## BiMgAuTe3 [P2_1/m]
r²SCAN+rVV10 results
elastic stiffness C46: 4.9 GPa

## Cu2ZnSnSe4 [I-42m]
HSE06+SOC results
thermoelectric power of the undoped crystal at room temperature with density-of-states scattering: -959 μV/K
thermoelectric power of the undoped crystal at 600 K with density-of-states scattering: -471 μV/K
thermoelectric power of the undoped crystal at 900 K with density-of-states scattering: -306 μV/K

## tetragonal CsPbBr3, hole-type charge carriers
HSE06+SOC results
maximum power factor per unit relaxation time (PF/τ) for Seebeck magnitudes ≥ 100 μV/K at 600 K: 4.8 ×10¹⁰ W/(m K² s)

## Zr2FeIr3 [R-3m]
r²SCAN+SOC results
Ir orbital magnetic moment (spin quantization axis along [0.50 1 −0.12]): 0.023 μ_B
orbital moment μL of Ir for spins parallel to the a axis: 0.022 μ_B

## PbTeO3 [P4_1], vanadium dopant on a Te site, in the growth regime where the defect forms most readily
r²SCAN with HSE06 band edges results
remark: further charges may be stable
formation energy with the Fermi level at midgap: 0.44 eV

## LaSc3S6 [P2_1/m], hole-type charge carriers
r²SCAN+SOC results
remark: The undoped crystal's own electrons and holes change the coefficient by 10 μV/K or more up to 10¹⁸ per cm³ at 900 K, and the second set's often at heavier doping and lower temperature too. Those values hang on the gap, and on giving electrons and holes the same relaxation time. r2SCAN usually makes a gap too narrow. HSE06 gives these bands a gap of 1.45 eV
thermopower at room temperature for a doping level of 1e+21 cm⁻³: 4 μV/K

## SrC2O2N2 [R3c], O_N center, 18b position, fractional coordinates 0.04, 0.13, 0.38, equilibrated with the material's decomposition products
r²SCAN with HSE06 band edges results
formation energy with the Fermi level at midgap: 1.72 eV

## Cr2RhN [P-6m2]
r²SCAN+SOC results
Cr orbital moment for magnetization along [120]: -0.008 μ_B